Simulation summary

compound & case & theory & remark & effective correlation energy U (charge 0) [eV] \\
\hline
TeO$_2$ glass & fluorine atom occupying an oxygen site, mean over sites & HSE & this method failed its lab check; a learned potential made the glass; only 3 of 6 sites gave a value & -1.00 \\
amorphous InGaZnO4 & As on Ga's site, mean over sites & HSE & this method failed its lab check; a learned potential made the glass; only 3 of 6 sites gave a value & 2.41 \\